## unsupported (100) nanosheet comprising 8 cationic layers of t-Hf0.5Zr0.5O2 (P42/nmc), Miller indices referred to a 3.6 × 3.6 × 5.2 Å cell, alternating Hf and Zr planes, 3 HF adsorbed per 37 Å² cell on each surface
r²SCAN+rVV10 results
remark: not checked against measurements; it may have no barrier to the lower form; sensitive to the arrangement of H; only metastable
average bond length d_avg in cation layer 1 counted from the side where the vacuum level is higher: 2.074 Å
average bond length d_avg in cation layer 2 counted from the side where the vacuum level is higher: 2.152 Å
average bond length d_avg in cation layer 3 counted from the side where the vacuum level is higher: 2.158 Å
average bond length d_avg in cation layer 4 counted from the side where the vacuum level is higher: 2.148 Å
average bond length d_avg in cation layer 5 counted from the side where the vacuum level is higher: 2.130 Å
average bond length d_avg in cation layer 6 counted from the side where the vacuum level is higher: 2.123 Å